DFT results

## a-InGaZnO$_4$ (low density, 5.53 g/cc), Ga atom (bonded to 4 O; 2.92 Å from the defect) at an O vacancy (charge 0; the missing O was bonded to 2 In and 1 Ga; nearest metals Ga at 1.8 Å, In at 1.8 Å, In at 2.7 Å, Ga at 2.9 Å and Zn at 3.3 Å)
r²SCAN results
remark: not checked against measurements; a learned potential made the glass; with the core hole its sign may differ
Ga 1s binding energy shift in the initial-state approximation, relative to the Ga mean in the pristine film: -0.01 eV
Ga 1s BE shift (initial state only, same atom, defective minus pristine): 0.13 eV